amorphous InGaZnO$_4$, O atom (bonded to 1 Ga and 2 Zn; 2.00 Å from the defect) at interstitial H (charge +1; as a hydroxyl; nearest metals Ga at 2.5 Å, Ga at 2.6 Å, In at 2.6 Å, Ga at 2.9 Å and Zn at 3.1 Å) by LAK on r²SCAN geometries (remark: such values missed their lab check; a learned potential made the glass) → ¹⁷O quadrupolar coupling constant C_Q 3.94 MHz